Simulation summary

Crystal & Symmetry & System & Functional & Remark & Shortest F–B distance among the neighbors of F and of its initial site [angstrom] & F–B bond-stretching force constant (closest B atom among the neighbours of F and of its original site) [eV/Å²] & F–B distance for the 2nd to 3rd nearest B atoms among the neighbors of F and of its initial site [angstrom] & F–B bond-stretching force constant k (2nd–3rd closest B among the neighbours of F and of its original site) [eV/Å²] & F–B distance (4th nearest B among the neighbors of F and of its original site) [angstrom] & F–B stretching force constant for the 4th nearest B among the neighbors of F and of its initial site [eV/Å²] \\
\hline
cubic BAs & F$\bar{4}$3m, No. 216 & F-on-As substitution ($\mathrm{F_{As}}$), off-site F, q = +1, total spin moment 1 μ$_B$ & HSE06 hybrid DFT & from a small supercell, whose images affect the defect strongly & 1.42 & 19.1 & 2.66 & 0.1 & 2.67 & 0.0 \\